DFT results

| crystal | case | functional | remark | core-level C 1s binding-energy shift (relative to C bonded to N and 3 C in gaseous SiH2(NHtBu)2) [eV] |
|---|---|---|---|---|
| amorphous SiO2 with 4.1 OH per nm² | C atom (in C4H12NSi; bonded to N and 3 C) of the adsorbed product of the step O-H* + SiH2(NHtBu)2 → O-SiH2(NHtBu)* + tBuNH2, coverage 0.69 per nm² | HSE06 ΔSCF on r2SCAN+rVV10 geometries | not checked against measurements; one small patch, and a learned potential made the glass; the surface is metastable, as it has a lower form; the product may have lower forms | 0.21 |